Calculated properties

[r2SCAN] tetragonal cadmium germanium nitride in I4̄2d: single-crystal elastic constant C33 = 184.4 GPa, single-crystal elastic constant C44 = 109.5 GPa, VRH Poisson's ratio = 0.304, longitudinal wave velocity of the polycrystalline aggregate = 6.219 km/s, transverse wave speed cT in a polycrystalline solid = 3.297 km/s, Debye temperature from elastic constants = 465.0 K
[PBEsol] tetragonal BaAgTeF in P4/nmm, fixed EuAgTeF cell: single-crystal elastic constant C33 = 84.85 GPa, single-crystal elastic constant C44 = 42.10 GPa, VRH Poisson's ratio = 0.344, longitudinal wave velocity of the polycrystalline aggregate = 4.084 km/s, transverse wave speed cT in a polycrystalline solid = 1.993 km/s, Debye temperature from elastic constants = 241.5 K